First-principles data

Compound	System	Method	Remark	Result
water attack facilitated by NH3(aq) on the SiN_x model cluster Si(NH2)F2-NHSiH3 with rupture of the Si–N bond	associative pathway, 3 additional explicit waters, etchant concentration 1 mol/L	PBE0-D3(BJ)/SMD//B3LYP-D4	this method missed its lab check	G_rel of the 3rd intermediate (adduct, T = 25 °C, zero at isolated reactants) 2.3 kJ/mol; free energy of the adduct INT4 relative to the isolated reactants at 25 °C -2.6 kJ/mol; relative free energy ΔG of the adduct IM5 at 25 °C (separated reactants taken as zero) -25.2 kJ/mol; G_rel of the 6th TS (Si–N bond scission, T = 25 °C, zero at separated reactants) -7.7 kJ/mol; relative Gibbs energy of the post-reaction complex (25 °C, separated reactants as zero) -45.6 kJ/mol
the aqueous cleavage of the Si-O bond of SiF3-OSiH3 (a cluster model of SiO2) by H2O2 (keeping its O-O bond)	3 further explicit waters, etchant at 1 mol/L, associative path	ωB97M-V/SMD//B3LYP-D4	this method missed its lab check	G_rel of the 3rd intermediate (adduct, T = 25 °C, zero at isolated reactants) 44.5 kJ/mol; Gibbs free energy of the fourth transition state (Si-O bond cleavage) relative to the separated reactants at 25 °C 58.2 kJ/mol; relative Gibbs energy of the post-reaction complex (25 °C, separated reactants as zero) 45.1 kJ/mol
aqueous Si-N bond cleavage of Si(NH2)2-NH in the Si(NH2)2NH(SiH2NH)3 ring (silicon nitride cluster model) by HF with H3O⁺	explicit solvation by 3 extra waters, 1 molar etchant in preassociated form, associative channel	LC-ωPBE-D3(BJ)/SMD//B3LYP-D4	this method missed its lab check	G_rel of the 3rd intermediate (adduct, T = 25 °C, zero at isolated reactants) -86.3 kJ/mol; free energy ΔG at 25 °C of transition state 4 (formation of the Si-F bond) relative to the free reactants -46.0 kJ/mol; free energy of the adduct INT4 relative to the isolated reactants at 25 °C -131.1 kJ/mol; ΔG of TS5 (Si–N cleavage) vs. separated reactants at 25 °C -79.7 kJ/mol; relative Gibbs energy of the post-reaction complex (25 °C, separated reactants as zero) -140.5 kJ/mol
wet-etch step in which aqueous H2O2 breaks the Nb-O bond of the Nb2O5 cluster model NbO(OH)2-ONbO(OH)2 while keeping its own O-O bond	3 extra explicit H2O, [etchant] = 1 M, incoming ligand coordinates to the metal first	PBE0-D3(BJ)/SMD//B3LYP-D4	this method missed its lab check; includes the metal's uptake of water; the metal may hold too few waters; forms with a further bridge, which can be much lower, were left out	free energy of intermediate 3 with respect to the isolated reactants at 25 °C (bond not yet cleaved, metal bearing a new group other than water) -30.3 kJ/mol; relative Gibbs energy of the post-reaction complex (25 °C, separated reactants as zero) -8.0 kJ/mol
Si–N bond cleavage by aqueous H2F3⁻ in the silicon nitride cluster model Si(NH2)(OH)2-N(SiH3)2	associative pathway, 3 additional explicit waters, etchant concentration 1 mol/L	ωB97M-V/SMD//B3LYP-D4	this method missed its lab check	G_rel of the 3rd intermediate (adduct, T = 25 °C, zero at isolated reactants) -40.6 kJ/mol; relative Gibbs energy of the post-reaction complex (25 °C, separated reactants as zero) -75.3 kJ/mol
NH4⁺-assisted Si–N cleavage by aqueous HF2⁻ in the Si(CH3)(NH2)2-NHSiH3 model of SiCN	explicit solvation by 3 extra waters, 1 molar etchant in preassociated form, associative channel	ωB97M-V/C-PCM//B3LYP-D4	this method missed its lab check	G_rel of the 3rd intermediate (adduct, T = 25 °C, zero at isolated reactants) -27.5 kJ/mol; Gibbs free energy change at 25 °C from the separated reactants to transition state 4 (H-transfer step) -1.4 kJ/mol; free energy of the adduct INT4 relative to the isolated reactants at 25 °C 0.8 kJ/mol; Gibbs free energy of TS5 (H transfer) relative to the separated reactants at 25 °C 17.1 kJ/mol; relative free energy ΔG of the adduct IM5 at 25 °C (separated reactants taken as zero) 8.7 kJ/mol; G_rel of the 6th TS (Si–N bond scission, T = 25 °C, zero at separated reactants) 7.3 kJ/mol
cleavage of the Si–O bond in the Hf silicate model cluster SiF3-OHf(OH)3 by aqueous OH⁻	associative pathway, 3 additional explicit waters, etchant concentration 1 mol/L	LC-ωPBE-D3(BJ)/SMD//B3LYP-D4	this method missed its lab check; includes the metal's uptake of water; the metal may hold too few waters; forms with a further bridge, which can be much lower, were left out	G_rel of the 3rd intermediate (adduct, T = 25 °C, zero at isolated reactants) -91.0 kJ/mol; Gibbs free energy of the fourth transition state (Si-O bond cleavage) relative to the separated reactants at 25 °C -54.2 kJ/mol; relative Gibbs energy of the post-reaction complex (25 °C, separated reactants as zero) -83.7 kJ/mol
wet-etch step in which aqueous F⁻ together with NH4⁺ breaks the Si-O bond of Si(OH)F2-OSi(OH)3 (cluster model for SiO2)	explicit solvation by 3 extra waters, 1 molar etchant in preassociated form, associative channel	ωB97M-V/C-PCM//B3LYP-D4	this method missed its lab check	G_rel of the 3rd intermediate (adduct, T = 25 °C, zero at isolated reactants) 25.3 kJ/mol; relative Gibbs energy of the post-reaction complex (25 °C, separated reactants as zero) -16.3 kJ/mol
Mo–O bond cleavage in MoO2(OH)-OMoO2OH (MoO3 cluster model) by acetic acid in aqueous solution	3 extra explicit H2O, [etchant] = 1 M, incoming ligand coordinates to the metal first	ωB97M-V/SMD//B3LYP-D4	this method missed its lab check; includes the metal's uptake of water; the metal may hold too few waters; forms with a further bridge, which can be much lower, were left out	free energy of intermediate 3 with respect to the isolated reactants at 25 °C (bond not yet cleaved, metal bearing a new group other than water) 10.9 kJ/mol; relative Gibbs energy of the post-reaction complex (25 °C, separated reactants as zero) 14.7 kJ/mol
reaction of the H2F3⁻ anion with Si(OH)F2–OSi(OH)3 (model compound for SiO2) that cleaves the Si–O linkage in water	associative pathway, 3 additional explicit waters, etchant concentration 1 mol/L	ωB97M-V/SMD//B3LYP-D4	this method missed its lab check	G_rel of the 3rd intermediate (adduct, T = 25 °C, zero at isolated reactants) -33.3 kJ/mol; Gibbs free energy change at 25 °C from the separated reactants to transition state 4 (H-transfer step) -25.6 kJ/mol; free energy of the adduct INT4 relative to the isolated reactants at 25 °C -27.2 kJ/mol; Gibbs energy of the fifth transition state relative to the separated reactants, Si-O breaks and H transfer, 25 °C -15.6 kJ/mol; relative Gibbs energy of the post-reaction complex (25 °C, separated reactants as zero) -24.8 kJ/mol
Si-N bond cleavage in Si(NH2)3-N(SiH3)2 (silicon nitride cluster model) by H2O2 in water, O-O bond of H2O2 retained	associative pathway, 3 additional explicit waters, etchant concentration 1 mol/L	r2SCAN-D4/SMD//B3LYP-D4	this method missed its lab check	G_rel of the 3rd intermediate (adduct, T = 25 °C, zero at isolated reactants) -28.5 kJ/mol; relative Gibbs energy of the post-reaction complex (25 °C, separated reactants as zero) -39.9 kJ/mol
HF2⁻ cleavage of the Si–H bond of SiH2(NH2)–H in water, a hydrogen-rich nitride or polysilazane cluster model	associative pathway, 3 additional explicit waters, etchant concentration 1 mol/L	ωB97M-V/C-PCM//B3LYP-D4	this method missed its lab check	G_rel of intermediate 3 (bond cleaved, new substituent on the central atom, 25 °C, zero at isolated reactants) 23.9 kJ/mol; Gibbs free energy change at 25 °C from the separated reactants to transition state 4 (H-transfer step) 39.3 kJ/mol; relative Gibbs energy of the post-reaction complex (25 °C, separated reactants as zero) -83.6 kJ/mol
HF-mediated Si–O bond scission in the SiO2 model cluster Si(OH)3-OSi(OH)3 in water	etchant 1 mol dm⁻³, 1 additional explicit solvent water, associative mechanism	PBE0-D3(BJ)/SMD//B3LYP-D4	this method missed its lab check	G_rel of the 3rd intermediate (adduct, T = 25 °C, zero at isolated reactants) 39.1 kJ/mol; relative Gibbs energy of the post-reaction complex (25 °C, separated reactants as zero) 4.5 kJ/mol
joint attack of HF and H3O⁺ on SiF3-OAl(OH)2(H2O) (a cluster representing aluminum silicate) that breaks the Si–O bond in water	explicit solvation by 3 extra waters, 1 molar etchant in preassociated form, associative channel	ωB97M-V/SMD//B3LYP-D4	this method missed its lab check; includes the metal's uptake of water; the metal may hold too few waters; forms with a further bridge, which can be much lower, were left out	G_rel of the 3rd intermediate (adduct, T = 25 °C, zero at isolated reactants) -72.3 kJ/mol; G(TS4) − G(separated reactants) at 25 °C (TS4 involving 2 H transfers) -64.6 kJ/mol; free energy of the adduct INT4 relative to the isolated reactants at 25 °C -82.4 kJ/mol; ΔG of TS5 (Si–O cleavage) vs. separated reactants at 25 °C -35.8 kJ/mol; relative Gibbs energy of the post-reaction complex (25 °C, separated reactants as zero) -54.8 kJ/mol
the aqueous cleavage of the Si-O bond of SiF3-OTi(OH)3 (a cluster model of a silicate of Ti) by HF	3 further explicit waters, etchant at 1 mol/L, associative path	ωB97M-V/SMD//B3LYP-D4	this method missed its lab check; includes the metal's uptake of water; the metal may hold too few waters; forms with a further bridge, which can be much lower, were left out	G_rel of the 3rd intermediate (adduct, T = 25 °C, zero at isolated reactants) -17.7 kJ/mol; free energy of the adduct INT4 relative to the isolated reactants at 25 °C -10.3 kJ/mol; ΔG of TS5 (Si–O cleavage) vs. separated reactants at 25 °C 4.5 kJ/mol; relative Gibbs energy of the post-reaction complex (25 °C, separated reactants as zero) -15.4 kJ/mol
F⁻/NH4⁺ attack on the Si–O bond of Si(NH2)2(OH)–OSiH3 (SiON cluster model) in water	explicit solvation by 3 extra waters, 1 molar etchant in preassociated form, associative channel	LC-ωPBE-D3(BJ)/SMD//B3LYP-D4	this method missed its lab check	G_rel of the 3rd intermediate (adduct, T = 25 °C, zero at isolated reactants) -28.9 kJ/mol; Gibbs free energy of the fourth transition state (Si-O bond cleavage) relative to the separated reactants at 25 °C 39.2 kJ/mol; relative Gibbs energy of the post-reaction complex (25 °C, separated reactants as zero) 3.5 kJ/mol